{"compound": "mercury zirconium nitride (HgZr4N3)", "space_group": "#194", "method": "DFT-r2SCAN", "heat of formation [eV per atom]": -1.53}
{"compound": "CoRhGa2 intermetallic", "space_group": "#123", "method": "DFT-r2SCAN", "volume [Å3/atom]": 12.7}
{"compound": "CuAu-I ordered In0.5Ga0.5As", "space_group": "#115", "method": "the study of doping limits (r2SCAN+rVV10, against HSE06's band edges)", "upper limit of the Fermi level under n-type doping, measured down from the CBM [eV]": -0.78, "p-type pinning energy relative to the VBM [eV]": -0.67}
{"compound": "Hf2Nb2C3As2", "space_group": "#166", "method": "DFT-r2SCAN", "heat of formation [eV per atom]": -0.72}
{"compound": "AgGaP2S6", "space_group": "#61", "method": "r2SCAN+rVV10", "volume [Å3/atom]": 22.6}
{"compound": "Co6B2As", "space_group": "#71", "method": "DFT-r2SCAN", "total magnetic moment per atom [μB/atom]": 0.82}
{"compound": "(110) trilithium nitride surface", "space_group": "#223", "method": "DFT-r2SCAN", "IP [eV]": 2.45}
{"compound": "mercury titanium tantalum oxide (Hg4Ti6Ta4O25)", "space_group": "#2", "method": "r2SCANh", "theoretical VBM–CBM gap [eV]": 2.90}
{"compound": "CuGa2AsSe2", "space_group": "#119", "method": "DFT-r2SCAN", "volume [Å3/atom]": 22.1}
{"compound": "Ca3Sn2As2Se2", "space_group": "#164", "method": "r2SCAN+rVV10", "D_calc [g/cm³]": 4.75, "signed distance to the hull of all other phases (positive above) [meV per atom]": 1, "cohesive energy per atom [eV per atom]": 4.18}
{"compound": "calcium tin phosphide (CaSn2P2)", "space_group": "#166", "method": "DFT-r2SCAN", "heat of formation [eV per atom]": -0.59}
{"compound": "Ag11ScRuO4(PO4)3", "space_group": "#1", "method": "DFT-r2SCAN", "highest magnetic moment on any atom [Bohr magnetons]": 1.56, "μ_0M_s [T]": 0.00, "energy advantage of parallel spin alignment over the best alternative arrangement [meV per magnetic atom]": -3}
{"compound": "CaY4Mg3Al4Hf4O24", "space_group": "#82", "method": "r2SCAN+U, at the ground state's structure", "estimated energy separation from the Ce³⁺ 5d state to the conduction band minimum [eV]": 0.80}
{"compound": "Ba2SrMgTa2O9", "space_group": "#164", "method": "DFT-r2SCAN", "heat of formation [eV per atom]": -3.31}
{"compound": "zinc scandium nitride (ZnSc3N2)", "space_group": "#194", "method": "DFT-r2SCAN", "D_calc [g/cm³]": 4.42, "signed distance to the hull of all other phases (positive above) [meV per atom]": 97, "cohesive energy per atom [eV per atom]": 5.35, "D(EF) [per eV per atom]": 0.50}
{"compound": "AcSn3 intermetallic", "space_group": "#221", "method": "DFT-r2SCAN", "volume [Å3/atom]": 29.7}